Calculated properties

[PBEsol] NbLaPb2O6 (space group Pmm2): energy of formation = -2.21 eV per atom